Compound, Case, Method, Remark, Energy change on moving the solute from a substitutional site in bulk MoSi₂ to the most stable segregation site [eV]
C11b MoSi₂ with P substituted on Mo sites at the (103)[010] symmetric tilt grain boundary, area per solute atom of 0.99 nm², RPBE, not checked against measurements, -1.34